First-principles data

1. orthorhombic ZnSnN2 (space group Pna21): r²SCAN+rVV10 bulk modulus 155 GPa
2. Li8Mn3Cr(PO4)6 (space group P1): r²SCAN+U bulk modulus 86 GPa